When a neutral arsenic vacancy (VAs) (3-fold site) in a sheet of As2Se3 (30-site supercell) is calculated with DFT (PBE) (remark: doubtful), the WF is 5.19 eV.
We ran DFT-LDA on a (100)-oriented surface of rutile CrO2 (d_slab = 8.8 Å) and found that its WF is 6.28 eV.
When the (110) surface of RuGe (Pm-3m) (17.0 Å film) is calculated with DFT (PBEsol), the WF is 4.87 eV.
We ran DFT (r2SCAN) on a (010)-oriented surface of HfTiC (Cmmm) (d_slab = 7.6 Å) and found that its WF is 3.50 eV.